Calculated properties

Compound & Space group & Case & Functional & Remark & Result & experiment \\
\hline
Cd3HgSeSTe2 & P3m1 & 2 + 2 superlattice & DFT-LDA & - & ΔEf -0.38 eV atom⁻¹ & - \\
TiSiGe2 & No. 115 & superlattice with 3/3 periodicity & GGA-PBE & - & calculated density 3.909 g/cm^3; average nearest-neighbor distance 2.461 angstrom; cell parameter a 3.974 angstrom; c-axis lattice parameter 17.85 angstrom; mean interatomic distance between silicon and its 4 nearest neighbouring atoms 2.430 angstrom; mean interatomic distance between titanium and its 4 nearest neighbouring atoms 2.537 angstrom & - \\
ordered AlSe0.5S0.5 & - & sheet, bilayer, parallel stacking, Se over S & r²SCAN+D3(BJ) & - & valence band maximum below the vacuum level 6.08 eV & - \\
ordered Al0.5Ga0.5PO4 & No. 5 & superlattice with 2/2 periodicity & r²SCAN & - & electron effective mass 0.62 m_e & - \\
indium(III) telluride (In2Te3) & - & sheet, two monolayers stacked with a 180° twist, tellurium above tellurium & DFT-LDA & - & work function Φ 5.51 eV & - \\
calcite-type GaBO3 & R-3c & - & GGA-PBEsol & - & electron effective mass 0.57 m_e & - \\
ordered Al0.5Ga0.5N & No. 115 & superlattice with 2/2 periodicity & r²SCAN & - & computed band gap 3.26 eV & - \\
HfFeNi & No. 74 & superlattice with 1/1 periodicity & MACE-MPA-0 (machine-learned potential) & - & volume 14.1 Å^3/atom & - \\
2H-zinc selenide & - & - & r²SCAN & - & electron effective mass 0.13 m_e & ZnSe (zincblende, F-43m): electron mass = 0.14 m_e (300 K) \\
ordered Hf0.5Ti0.5N & No. 12 & - & PET-OMat-S (machine-learned potential) & - & volume 10.8 Å^3/atom & - \\
InAlPBi & No. 156 & - & MACE-MPA-0 (machine-learned potential) & - & volume 28.3 Å^3/atom & - \\
Co6AgIr & P-6m2 & 1 + 1 superlattice & r²SCAN & doubtful: it includes the strain energy of another functional's geometry & ΔEf 0.13 eV atom⁻¹ & - \\
Ga3AsSb2 & P3m1 & - & r²SCAN & doubtful & density of states N(E) averaged over approximately EF ± 0.4 eV 0.029 states/eV per atom & - \\
Co2Pt3Ni3 & No. 47 & - & GGA-PBEsol & - & calculated density 14.84 g/cm^3; average nearest-neighbor distance 2.542 angstrom; cell parameter a 3.605 angstrom; cell length b 3.697 angstrom; c-axis lattice parameter 7.383 angstrom; mean interatomic distance between cobalt and its 12 nearest neighbouring atoms 2.592 angstrom & - \\
B2CTe & - & sheet, bilayer, 180° twist, B on top of Te & GGA-PBEsol & doubtful & work function Φ 2.87 eV & - \\
Gd2LaYO6 & P3m1 & 1 + 1 superlattice & GGA-PBEsol & - & net spin moment 1.40 Bohr magnetons per atom & - \\